{"compound": "Sc3InS6", "space_group": "R3", "method": "the study of doping limits (r²SCAN, against HSE06's band edges)", "n-type doping limit below the conduction band minimum [eV]": 0.10, "VBM-referenced Fermi energy at the hole-doping limit [eV]": 0.70}
{"compound": "calcium tin oxide Ca₃SnO", "space_group": "R3̄m, rhombohedral", "method": "HSE06", "calculated minimum direct energy gap [eV]": 1.02, "calculated band gap with SOC [eV]": 0.95, "density ρ [g/cc]": 3.68, "signed distance to the hull of all other phases (positive above) [meV/atom]": 13}
{"compound": "Ba₈As₃Te₃", "space_group": "R3, rhombohedral", "method": "r²SCAN", "density ρ [g/cc]": 5.30, "signed distance to the hull of all other phases (positive above) [meV/atom]": 32, "energy of cohesion [eV/atom]": 3.89, "Fermi-level density of states [per eV per atom]": 0.68}
{"compound": "SrHfAs₂O₈", "space_group": "C2/m, monoclinic", "method": "HSE06", "calculated minimum direct energy gap [eV]": 5.90, "calculated band gap with SOC [eV]": 5.87}
{"compound": "CdB2O4", "space_group": "P63", "system": "(10-10) surface", "method": "r²SCAN", "surface energy per unit area [J m⁻²]": 1.07}
{"compound": "HgGaS2Cl", "space_group": "Pca21", "system": "(010) surface", "method": "r²SCAN+rVV10", "depth of the conduction band minimum below the vacuum level in semilocal DFT [eV]": 5.59, "depth of the valence band maximum below the vacuum level in semilocal DFT [eV]": 7.72}
{"compound": "K-Mg-Au compound K₂MgAu₉", "space_group": "Pmmm, orthorhombic", "method": "r²SCAN", "shear modulus [GPa]": 29, "Young's modulus of elasticity [GPa]": 77}
{"compound": "Hf8Cu5Pb2", "space_group": "I4/mmm", "method": "r²SCAN", "bulk modulus [GPa]": 112}